PBE+rVV10L gives Sn2Ge6TeSSe6 (Cm) (remark: doubtful: it includes the strain energy of another functional's geometry) a mixing enthalpy with respect to Pm SnGe3SSe3 and Pm SnGe3TeSe3 of 2.142 meV per atom.

PBEsol predicts that Bi substituting for Ca (next to 2 Se and 4 Te) in Ca4Te3Se (Pm-3m) (6.25% Bi) has a lattice parameter along the a axis of 6.219 Å, a ⟨d_NN⟩ (dopant site, 6-fold coordination) of 3.157 Å and a volumetric strain based on volume per atom of 0.688 %.

PET-MAD-S 1.6+D3(BJ) (machine-learned potential) gives a sheet of BiSbSeTe2 (R3m) (2 layers) a cleavage energy of 0.36 J/m2.

PBE+D3(BJ) predicts that a freestanding sheet of yttrium monochloride (R-3m) (layer count 3) has a work function Φ of 4.76 eV.

PBE gives the (001) surface plane of MoAl12 (Im-3) (slab thickness = 3.8 Å) an average distance from each atom to its closest neighbor of 2.687 Å, a slab thickness between the outermost nuclei of 2.751 Å and a shortest interatomic distance of 2.669 Å.

LDA predicts that Mo on the W site (Mo_W) (next to 3 S and 3 Se) in ordered WS0.5Se1.5 (P3m1) (1/8 substitution) (remark: doubtful: it includes the strain energy of another functional's geometry) has a substitution energy E_sub of -0.29 eV.

rSCAN predicts that the (110) surface plane of galena (lead monosulfide) (Fm-3m) (slab thickness = 10.6 Å) has an EA of 4.30 eV. In experiments on PbS (Fm-3m), the electron affinity is 4.6 eV (300 K).

r2SCAN predicts that the (11-20) surface plane of CdHgZnSe3 (P3m1) (slab thickness = 10.5 Å) (remark: doubtful: it includes the strain energy of another functional's geometry) has a surface energy γ of 0.26 J/m2.

PBEsol predicts that Al4BSb5 (Imm2) has a lattice parameter along the a axis of 4.204 Å, a unit-cell edge length b of 21.22 Å, a lattice parameter c of 6.007 Å, a density of 4.508 g/cc, an average distance from each atom to its closest neighbor of 2.516 Å and an average distance between each Sb atom and its closest neighbour of 2.458 Å.

r2SCAN+rVV10 predicts that V substituting for Ti in TiSiO4 (Cmmm) (1 in 4) has a net μ_spin per cell of 1 μ_B and a largest atomic spin magnetic moment of 0.894 μ_B.

r2SCAN+D3(BJ)-ATM predicts that N on the O site (N_O) (5-fold site) in monostrontium ruthenate (Imma) (1/18 substitution) (remark: doubtful: it includes the strain energy of another functional's geometry) has a substitution energy E_sub of 2.67 eV.

PBEsol predicts that vacancy-ordered double perovskite dicesium tin hexaiodide (remark: doubtful) has an arithmetic mean of the Voigt and Reuss shear moduli of 3.51 GPa, a VRH-averaged elastic modulus E of 9.55 GPa, an elastic stiffness coefficient c11 of 12.71 GPa, an elastic stiffness coefficient c12 of 10.84 GPa, an elastic stiffness coefficient c44 of 7.77 GPa and a ν_VRH of 0.361.

PBEsol gives Al2SnO5 (Cmcm) an electron effective mass m* of 0.38 m₀.

PBE predicts that Br on the S site (Br_S) in dihafnium sulfide (P6_3/mmc) (1/8 substitution) has a substitution energy E_sub of 2.48 eV.

MACE-MPA-0 (machine-learned potential) predicts that CSi5 (C2/m) has a θ_D from the mean sound velocity of 550.6 K.

LDA gives the (001) surface plane of TaW2 (Fmmm) (slab thickness = 6.7 Å) (remark: doubtful: it includes the strain energy of another functional's geometry) a surface energy γ of 3.74 J/m2.

GLLB-SC gives W2MoS6 (Cm) a theoretical minimum direct band gap of 1.947 eV.

PBEsol gives the neutral N self-interstitial (N_i) in GaAlNP (Pmm2) (calculated in a cell of 32 atoms) a greatest distance moved by any host atom of 0.773 Å.

SCAN gives the (010) surface plane of In2AlPAs2 (Imm2) (slab thickness = 12.5 Å) an EA of 3.81 eV.

MACE-MPA-0 (machine-learned potential) predicts that Y4Al2SnPbSi4 (P-1) has an arithmetic mean of the Voigt and Reuss shear moduli of 37.97 GPa, a VRH-averaged elastic modulus E of 96.51 GPa, a Γ-point frequency of the computational cell's topmost phonon branch of 290.6 cm⁻¹ and a mixing enthalpy with respect to C2/m Y2AlSnSi2 and C2/m Y2AlPbSi2 of 4.716 meV per atom.

PBEsol gives a neutral Ta vacancy in Ta3Ni2Si (Fd-3m) (24-atom cell) an average outward displacement of the defect's nearest neighbors of -0.031 Å and a greatest distance moved by any host atom of 0.066 Å.

PET-OMat-S (machine-learned potential) predicts that the (010) surface plane of ordered Zr0.25Ti0.75N (C2/m) (slab thickness = 6.1 Å) has a surface energy γ of 2.53 J/m2.

r2SCAN predicts that the (100) surface plane of tetragonal zirconium(IV) oxide (slab thickness = 7.2 Å) has an IP of 6.32 eV.

PBEsol predicts that the (11-20) surface plane of CoNiCu (P3m1) (slab thickness = 3.7 Å) has a work function Φ of 4.51 eV.

SevenNet-0+D3(BJ) (machine-learned potential) gives InGaSSe (R3m) a K_0 of 32 GPa.

LDA gives the (001) surface of ZrTi2N3 (Immm) (9.3 Å film) a work function Φ of 3.75 eV.

PBE predicts that the (11-20) surface of GaIn3As4 (R3m) (10.8 Å film) has an IP of 4.87 eV.

r2SCAN predicts that the (110) surface plane of aluminium nitride (F-43m) (slab thickness = 12.4 Å) has a surface energy γ of 2.52 J/m2.

PBE gives Sb substituting for Si in GeSiO4 (P-421m) (1 in 4) a lattice parameter along the a axis of 4.482 Å, a lattice parameter c of 5.788 Å, a ⟨d_NN⟩ (dopant site, 6-fold coordination) of 2.032 Å and a volumetric strain based on volume per atom of 8.509 %.

PET-OMat-S (machine-learned potential) gives a neutral Ga vacancy (V_Ga) (site 1 of 4) in ordered GaTe0.25Se0.75 (P3m1) (32-atom supercell, referenced to the pure elements) (remark: doubtful: it includes the strain energy of another functional's geometry) a formation energy E_f of 2.10 eV.

LDA predicts that Cd2Sn2AsP3 (C2) (remark: doubtful: the gap is so narrow that the bands may be inverted) has an electron effective mass m* of 0.02 m₀.

LAK gives the (11-20) surface of AlBN2 (P3m1) (7.1 Å film) an IP of 5.15 eV.